Q: What does PBEsol give for FeRu2 [#11]?
A: The density ρ is 11.44 g/cc, the nearest-neighbor distance averaged over all atoms is 2.576 Å, the a-axis lattice constant is 3.635 Å, the cell length b is 3.705 Å, the unit-cell edge length c is 5.848 Å and the conventional unit-cell parameter β is 108.1 degrees.

Task: estimate the HSE06 result for NbSnPtS6 [P3m1] (+3.38% shear strain between [1-100] and [11-20]).
Answer: N(E) within ~0.2 eV of EF 0.179 states/eV per atom

Q: What does SevenNet-l3i5 (machine-learned potential) give for Ga5N3P2 [#160]?
A: The single-crystal elastic constant C44 is 43.88 GPa, the VRH Poisson's ratio is 0.311, the hardness (Vickers, empirical estimate) is 6.543 GPa, the speed of sound (longitudinal, polycrystalline) is 5.632 km/s, the S-wave velocity of the polycrystalline material is 2.948 km/s and the elastic-constant Debye temperature TD is 397.4 K.

Q: What does MACE-MPA-0 (machine-learned potential) give for In5GaAs3Sb3 [P3m1]?
A: The compression modulus is 45 GPa.

Q: What does GFN1-xTB (tight binding) give for AlGa4NP4 [P1] (-2.4% biaxial strain in the (001) plane, other dimensions held)?
A: The total energy per atom referenced to zero strain is 12.95 meV/atom and the average in-plane normal stress (+ tensile, − compressive) is -4.500 GPa.

Q: What does r²SCAN give for SnS3 [#129]?
A: The single-crystal elastic constant C33 is 30.31 GPa, the single-crystal elastic constant C44 is 2.44 GPa and the VRH Poisson's ratio is 0.321.

Task: estimate the r²SCAN result for ordered CoAl0.5In0.5O4 [#2] (spin-unpolarized) (remark: doubtful).
Answer: cell length b 5.050 Å

Q: What does HSE06 give for SiTe2 [#140]?
A: The formation enthalpy is 0.38 eV atom⁻¹.

Task: estimate the HSE06 result for Ag2ZnSiS4 [#7] (P = 6 GPa).
Answer: distance from Zn to its farthest first-shell neighbor 2.313 Å and relative volume change -7.654 %

Task: estimate the r²SCAN result for Al4Ti3C6 [#166].
Answer: N(E) within ~0.4 eV of EF 0.153 states/eV per atom

Task: estimate the HSE06 result for CuCNO [#186].
Answer: theoretical Eg^dir 3.311 eV and 50th-percentile optical transition energy 9.155 eV

Q: What does PET-OMAD-S (machine-learned potential) give for Ta2Nb7 [#12]?
A: The min. optical phonon freq. at Γ (imag. as negative) is 76.88 cm^-1.